Calculations on cubic K2SiH6 in No. 225 with LDA yield a theoretical widest gap near the Fermi level of 1.615 eV and a theoretical gap between filled and empty levels of 1.615 eV.
With HSE06, we obtain for a (100)-oriented surface of ordered In0.8Al0.2Sb in No. 119 (thickness t = 6.9 Å) a theoretical band gap of 0.61 eV.
Calculations on a neutral Hf-on-Zr antisite in ZrTiHf2O8 in No. 82 (vs. pure elements, 48 atoms/cell) with MACE-MPA-0 (machine-learned potential) yield a formation energy of -0.59 eV.
With BEEF-vdW, we obtain for IrSr in No. 62 a density of states within about 0.4 eV of the Fermi level of 0.610 states/eV per atom.
Calculations on a (010)-oriented surface of Sn2CuAs3 in No. 9 (thickness t = 6.2 Å) with LDA (remark: doubtful) yield a work function of 4.97 eV.
Calculations on a neutral Se-on-Na antisite (site 2 of 2) in Na2BeGeSe4 in I-4 (32-atom cell) with LDA (remark: doubtful: the moment doesn't fit the electron count, so bands are partly filled on this k-mesh) yield a net spin moment of the cell of 0.686 μB and a largest spin moment on one atom of 0.209 μB.
Calculations on a (110)-oriented surface of MoLuRa2O6 in No. 225 (thickness t = 5.9 Å) with r²SCAN+D3(BJ) yield a work function of 3.15 eV.
With PBEsol, we obtain for a (100)-oriented surface of NiMg4O5 in No. 12 (thickness t = 12.8 Å) a theoretical band gap of 0.00 eV.
With LDA, we obtain for Tl2KCsSe4 in No. 97 a volume of 29.7 Å³/atom.
With MS-B86bl, we obtain for As substituting for Se in PdSe in P42/mmc (6.25% As) a density of states within about 0.4 eV of the Fermi level of 0.434 states/eV per atom.
Calculations on Al4Ru5CoWTi in No. 25 with PBEsol yield a net magnetic moment of 0.01 μB/atom.
Calculations on Zn substituting for Al (next to 11 Al and 1 Ge) in Al8Ge in I4/mmm (1 in 24) with PBEsol+D3(BJ) yield a density of states within about 0.4 eV of the Fermi level of 0.434 states/eV per atom.
With HSE06, we obtain for a (110)-oriented surface of GaNbHf2 in No. 123 (thickness t = 9.7 Å) a density of states within about 0.2 eV of the Fermi level of 0.905 states/eV per atom.
With optB86b-vdW, we obtain for substitutional Sn on the Ga site in GaMg3Ca2 in No. 166 (1 in every 4 substituted) a density of states within about 0.4 eV of the Fermi level of 0.620 states/eV per atom.
Calculations on substitutional O on the N site in GaInHf4N2 in No. 187 (1 in every 8 substituted) with MGGAC yield a density of states within about 0.4 eV of the Fermi level of 0.326 states/eV per atom.
Calculations on W3NbS6Te2 in No. 8 with MS0 yield a density of states within about 0.4 eV of the Fermi level of 0.275 states/eV per atom.